Calculations on Y5ScRh3Pd3 [Imm2] with PBEsol+DMFT yield a largest paramagnetic-state d-shell local moment at long times of 0.045 μB, a max. instantaneous d moment of 1.175 μB and a quasiparticle mass enhancement factor m*/mb of 1.036.
Calculations on Sc2CuO4 [I4/mmm, #139] with PBEsol+DMFT yield a largest paramagnetic-state d-shell local moment at long times of 0.225 μB, a max. instantaneous d moment of 0.807 μB and a quasiparticle mass enhancement factor m*/mb of 2.118.
With PBEsol+DMFT, we obtain for MnPd4CuGa2 [P4/mmm, #123] (at 3 GPa) a largest paramagnetic-state d-shell local moment at long times of 3.872 μB and a max. instantaneous d moment of 3.973 μB.
Calculations on TiFe3Cd2 [P4/mmm, #123] with PBEsol+DMFT yield a largest paramagnetic-state d-shell local moment at long times of 2.229 μB and a max. instantaneous d moment of 2.490 μB.
With PBEsol+DMFT, we obtain for LaCoGe3 [I4mm] a largest paramagnetic-state d-shell local moment at long times of 0.070 μB, a max. instantaneous d moment of 1.360 μB and a quasiparticle mass enhancement factor m*/mb of 1.129.
With PBEsol+DMFT, we obtain for Cu2FeAlO4 [P-31m, #162] a largest paramagnetic-state d-shell local moment at long times of 4.756 μB and a max. instantaneous d moment of 4.779 μB.
Calculations on Co3PdNi4 [C2/m, #12] (-1% biaxial strain in the (100) plane) with PBEsol+DMFT yield a largest paramagnetic-state d-shell local moment at long times of 1.248 μB, a max. instantaneous d moment of 1.746 μB and a quasiparticle mass enhancement factor m*/mb of 2.647.
With PBEsol+DMFT, we obtain for Ir3Fe [Cmcm, #63] (+2% biaxial strain in the (001) plane, other dimensions held) a largest paramagnetic-state d-shell local moment at long times of 1.285 μB, a max. instantaneous d moment of 2.215 μB and a quasiparticle mass enhancement factor m*/mb of 1.710.
With PBEsol+DMFT, we obtain for Fe4Pt4Ni [I4/mmm, #139] (at 8 GPa) a largest paramagnetic-state d-shell local moment at long times of 2.263 μB and a max. instantaneous d moment of 2.634 μB.
Calculations on Nb6Re [R-3, #148] with PBEsol+DMFT yield a largest paramagnetic-state d-shell local moment at long times of 0.074 μB, a max. instantaneous d moment of 1.730 μB and a quasiparticle mass enhancement factor m*/mb of 1.090.
Calculations on Mn2Ir4InAl [P4/mmm, #123] with PBEsol+DMFT yield a largest paramagnetic-state d-shell local moment at long times of 3.869 μB and a max. instantaneous d moment of 3.983 μB.
Calculations on MnFe2Sn [P4/mmm] with PBEsol+DMFT yield a largest paramagnetic-state d-shell local moment at long times of 3.006 μB and a max. instantaneous d moment of 3.279 μB.
With PBEsol+DMFT, we obtain for Nb2V2Si4As3P [I4mm, #107] a largest paramagnetic-state d-shell local moment at long times of 0.127 μB, a max. instantaneous d moment of 1.796 μB and a quasiparticle mass enhancement factor m*/mb of 1.112.
With PBEsol+DMFT, we obtain for NiSe2 [R-3m, #166] a largest paramagnetic-state d-shell local moment at long times of 0.139 μB, a max. instantaneous d moment of 1.101 μB and a quasiparticle mass enhancement factor m*/mb of 1.224.
Calculations on FeRh2Te4 [P-1, #2] with PBEsol+DMFT yield a largest paramagnetic-state d-shell local moment at long times of 1.191 μB, a max. instantaneous d moment of 1.950 μB and a quasiparticle mass enhancement factor m*/mb of 2.340.
Calculations on Sr2CuSb2O8 [C2/m, #12] (on the lattice of Sr2CuP2O8) with PBEsol+DMFT yield a largest paramagnetic-state d-shell local moment at long times of 0.817 μB and a max. instantaneous d moment of 0.927 μB.